First-principles data

Compound	Symmetry	Case	Theory	γ_surf [J/m2]
La4ThSb5	I4/m	(001) surface	DFT-PBEsol	0.61
NiNb2Si2	P4/mbm	(301) facet, no spin	DFT-r2SCAN	2.12